Simulation summary

* α-cristobalite SiO2(101) with 4.9 single silanols per nm², band of the skeletal bend at CH bonded to two C and Zr (mixed with the bend of CH bonded to two C and Zr; skeletal bend at Zr bonded to five C, two N and O; the higher in wavenumber of 2 such; 2 modes per cell) at the reacting site after the step O-SiMe3* + ZrCp(NMe2)3 → O-Zr(C5H5)(NMe2)2* + SiMe3(NMe2) (earlier: SiMe3(NMe2) binds at O-H and loses NMe2 as HNMe2), 1.6 nm² cell: r2SCAN+rVV10 (remark: such values missed their lab check in r2SCAN+rVV10; the product may have lower forms) intensity-weighted band center in the harmonic approximation 859 cm⁻¹
* hydroxylated monoclinic HfO2(-111) with terminal and bridging OH densities of 2.3 and 2.3 nm⁻² respectively, band of the rock of CH3 bonded to C (mixed with the rock of CH2 bonded to two C; twist of CH2 bonded to two C; one mode per cell) at the reacting site after the step O-H* + Ru(EtCp)(dmpd) → O-Ru(EtCp)* + Hdmpd (dmpd = 2,4-dimethylpentadienyl), 1.3 nm² cell: r2SCAN+rVV10 (remark: such values missed their lab check in r2SCAN+rVV10; the product may have lower forms) vibrational frequency in the harmonic approximation 1104 cm⁻¹
* Mo(110) with no preadsorbed species, band of the bend of SiH bonded to four Mo (the higher in wavenumber of 2 such; one mode per cell) at the reacting site after the step SiH2Cl* → SiH2* + Cl* (earlier: SiH2Cl2 dissociates at its bond to Cl), 1.1 nm² cell: GGA-PBEsol (remark: such values missed their lab check in r2SCAN+rVV10; the product may have lower forms) vibrational frequency in the harmonic approximation 570 cm⁻¹
* β-Si3N4(0001) with NH2 and NH coverages of 6.0 and 6.0 nm⁻², band of the bend of NH bonded to Hf and Si (one mode per cell) at the reacting site before the step N-Hf(NH2)(NEtMe)2* + NH3 → N-Hf(NH2)2(NEtMe)* + HNEtMe (earlier: Hf(NEtMe)4 binds at N-H and loses NEtMe as HNEtMe, then NH3 replaces the grafted group's NEtMe with NH2, releasing HNEtMe), 1.5 nm² cell: rev-vdW-DF2 (remark: such values missed their lab check in r2SCAN+rVV10) vibrational frequency in the harmonic approximation 953 cm⁻¹
* ZnTe (F-43m), Al-vacancy pair (Al_Zn–V_Zn), charge -1, Cs symmetry, local vibrational mode: the 2nd highest of 3: r²SCAN vibrational frequency in the harmonic approximation 291 cm⁻¹, harmonic mode frequency ω (64-site supercell, Brillouin zone sampled at one point) 293 cm⁻¹
* GaN(10-10) with 1 ML NH2 atop surface Ga and 1 ML H atop surface N (one per site), band of the bend of NH bonded to three Ga (the lower in wavenumber of 2 such; one mode per cell) at the reacting site before the step N-H* + HfCl4 → N-HfCl3* + HCl, 1.0 nm² cell: r2SCAN+rVV10 vibrational frequency in the harmonic approximation 992 cm⁻¹, ν̃_harm with H replaced by ²H 756 cm⁻¹
* 4H-SiC, Mg-Si pair (Mg_Si–Si_C), 4H polytype, charge -1, C3v symmetry, local vibrational mode: the 2nd highest of 4, mostly of atoms other than the defect's Mg, 2-fold degenerate, in a phonon gap: r²SCAN (remark: its lab check passed, but had no case like this) vibrational frequency in the harmonic approximation 701 cm⁻¹, harmonic vibrational frequency ω calculated with the smaller number of displacements used for comparing DFT functionals 704 cm⁻¹, harmonic vibrational wavenumber after ²⁴Mg → ²⁶Mg substitution of the defect Mg atom 700 cm⁻¹
* Ru(0001) with no preadsorbed species, band of the symmetric Ru-F stretch of F bonded to three Ru (3 modes per cell) at the reacting site after the step WF4* → WF3* + F* (earlier: WF6 dissociates at its bond to F, then the fragment gives F to the face), 1.0 nm² cell: GGA-PBEsol (remark: such values missed their lab check in r2SCAN+rVV10; the product may have lower forms) intensity-weighted band center in the harmonic approximation 392 cm⁻¹
* cubic diamond (C), O-Sn pair (O_C–Sn_C), charge -1, C1 symmetry, local vibrational mode: the only one, mainly a stretch of C-O: r²SCAN vibrational frequency in the harmonic approximation 1505 cm⁻¹, harmonic vibrational frequency with ¹⁸O substituted for ¹⁶O at the defect O atom 1472 cm⁻¹, harmonic wavenumber for ¹²C → ¹³C isotopic substitution at a site 1.29 Å from the O atom of the defect 1477 cm⁻¹
* zinc-blende ZnS (F-43m), S on Zn's site, charge +1, Cs but nearly C2v symmetry, local vibrational mode: the 3rd highest of 3, mostly of atoms other than the defect's S, in a phonon gap: r²SCAN (remark: its lab check passed, but had no case like this) vibrational frequency in the harmonic approximation 249 cm⁻¹, harmonic mode frequency ω (64-site supercell, Brillouin zone sampled at one point) 247 cm⁻¹, harmonic vibrational wavenumber after ³²S → ³⁴S isotopic substitution at the S atom of the defect 248 cm⁻¹
* Si(110) surface with all other sites capped by H, loss peak (mostly the Si-H stretch of SiH bonded to three Si) in the infrared difference spectrum (after less before, reacting groups only, field normal to the surface, 20 cm-1 line width) of the step SiHCl3(g) → SiHCl2* + Cl* (at two bonded surface atoms (bare Ge and bare Ge)), 1.3 nm² cell: r2SCAN+rVV10 (remark: the product may have lower forms) vibrational frequency in the harmonic approximation 2155 cm⁻¹
* amorphous InGaZnO4 with a surface OH density of 6.9 nm⁻², band of the antisymmetric Sn-C stretch of CH3 bonded to Sn (one mode per cell) at the reacting site after the step O-SnMe3* + H2O → O-SnMe2(OH)* + CH4 (earlier: SnMe4 binds at O-H and loses Me as CH4), 1.2 nm² cell: rev-vdW-DF2 (remark: such values missed their lab check in r2SCAN+rVV10; one small patch, and a learned potential made the glass; the product may have lower forms) vibrational frequency in the harmonic approximation 529 cm⁻¹
* 2H-WS2, vacancy-H pair (V_W–H_i), 2H polytype, at the measured lattice, charge 0, Cs symmetry, local vibrational mode: the 2nd highest of 3, a bend or wag of H across its bond to S: GGA-PBEsol vibrational frequency in the harmonic approximation 664 cm⁻¹
* MgO (Fm-3m), Al on Mg's site next to interstitial H, charge 0, Cs symmetry, local vibrational mode: the 2nd highest of 4: r²SCAN vibrational frequency in the harmonic approximation 1738 cm⁻¹, harmonic mode frequency ω (78-site supercell, Brillouin zone sampled at one point) 1737 cm⁻¹, harmonic frequency with the defect's H replaced by D 1249 cm⁻¹
* quartz-type GeO2, Al-N pair (Al_Ge–N_O), charge +1, C1 symmetry, local vibrational mode: the 2nd highest of 5 found about its light atoms, in a phonon gap: HSE06 at r2SCAN's lattice (remark: its lab check passed, but had no case like this) vibrational frequency in the harmonic approximation 713 cm⁻¹
* bixbyite In2O3 (Ia-3), C on O's site next to Ti on In's site, charge +1, C1 symmetry, local vibrational mode: the highest of 2: HSE06 at r2SCAN's lattice (remark: its lab check passed, but had no case like this) vibrational frequency in the harmonic approximation 871 cm⁻¹
* Ge(100)-(2×1), with one SH and one H on each dimer, and every SH on the same side of the row, band of the torsion of CH3 bonded to N (mixed with the skeletal bend at Hf bonded to three N and S; 2 modes per cell) at the reacting site after the step S-H* + Hf(NMe2)4 → S-Hf(NMe2)3* + HNMe2, 1.3 nm² cell: rev-vdW-DF2 (remark: the product may have lower forms) intensity-weighted band center in the harmonic approximation 299 cm⁻¹
* Ir(111) covered by a quarter monolayer of fcc-hollow O in a (2×2) structure, band of the C-C stretch of CH bonded to two C and Ru (mixed with the bend of CH bonded to two C and Ru; C-C stretch of CH2 bonded to two C; the highest in wavenumber of 4 such; one mode per cell) at the reacting site after the step Ru(EtCp)2 → C14H17Ru* + H* (Ru(EtCp)2 dissociates at a C-H bond of an ethyl's CH3), 1.0 nm² cell: r2SCAN+rVV10 (remark: such values missed their lab check in r2SCAN+rVV10; the product may have lower forms) vibrational frequency in the harmonic approximation 1491 cm⁻¹, ν̃_harm with H replaced by ²H 1448 cm⁻¹
* beta-Ga2O3 (C2/m), Li on Ga's site next to Si on Ga's site, charge -1, at a 4-fold site of Ga and a 6-fold site of Ga, C1 symmetry, local vibrational mode: the highest of 4, mainly a stretch of O-Si: PBEsol at r2SCAN's lattice (remark: its lab check passed, but had no case like this) vibrational frequency in the harmonic approximation 951 cm⁻¹
* 2H-WSe2 (P63/mmc), Se-site N (N_Se), 2H polytype, at the measured lattice, charge 0, C3v symmetry, local vibrational mode: the 3rd highest of 3, mostly of atoms other than the defect's N, in a phonon gap: GGA-PBEsol (remark: its lab check passed, but had no case like this) vibrational frequency in the harmonic approximation 158 cm⁻¹
* Cu2O (Pn-3m), H interstitial defect (H_i), charge 0, D2d symmetry, further mode above the host's phonon bands: the only one, largest on an H with 4 Cu as neighbours: r²SCAN vibrational frequency in the harmonic approximation 661 cm⁻¹
* corundum (Al2O3), Hf-O pair (Hf_Al–O_i), charge -1, C1 symmetry, local vibrational mode: the highest of 3: r²SCAN (remark: its lab check passed, but had no case like this) vibrational frequency in the harmonic approximation 996 cm⁻¹, harmonic mode frequency ω (80-site supercell, Brillouin zone sampled at one point) 998 cm⁻¹, harmonic vibrational frequency with ¹⁸O substituted for ¹⁶O at the defect O atom 979 cm⁻¹
* zincblende GaAs (F-43m), C-vacancy pair (C_As–V_As), charge +2, Cs symmetry, local vibrational mode: the highest of 3, mainly a stretch of Ga-C: RPBE at r2SCAN's lattice harmonic mode frequency ω (64-site supercell, Brillouin zone sampled at one point) 632 cm⁻¹
* hexagonal La2O3, Hf-N pair (Hf_La–N_O), charge 0, at a 4-fold site of O, C3v symmetry, local vibrational mode: the 3rd highest of 3, mostly of atoms other than the defect's N, 2-fold degenerate: PBEsol at r2SCAN's lattice (remark: its lab check passed, but had no case like this; may lie within the host's longitudinal optical band) vibrational frequency in the harmonic approximation 553 cm⁻¹